First-principles data

ordered Sc0.6In0.4N (R-3m) / PET-OMAD-S+D3(BJ) (machine-learned potential) (remark: without LO-TO splitting) / highest zone-center phonon 648 cm-1
Ba2SrTi3O9 (Amm2), +1.2% biaxial strain in the (001) plane / rigid-ion Morse (force field) (remark: doubtful) / volume 12.8 Å³/atom
Li2O (Fm-3m), +3.6% biaxial strain in the (110) plane / WC / energy relative to the unstrained cell 11.38 meV/atom / mean in-plane stress, positive in tension 5.843 GPa
AgOsS3 (R3c) / LDA (VWN) / density of states within about 0.2 eV of the Fermi level 0.687 states/eV per atom